* AlBN2 (No. 160), Si atom occupying a N lattice site (site 4 of 4), 1 out of 16: PBEsol (remark: doubtful: it includes the strain energy of another functional's geometry) substitution energy 6.44 eV
* Si3C2Ge (I-4m2), As substituting for Ge, 1 in 5: r²SCAN+rVV10 (remark: doubtful: it includes the strain energy of another functional's geometry) substitution energy -0.17 eV